First-principles data

- thallium tungstate (P-3m1): r²SCAN high-frequency dielectric constant ε∞ (r2SCAN) 4.17
- Li2SrSiSe4 (I-42m): r²SCAN high-frequency dielectric constant ε∞ (r2SCAN) 4.94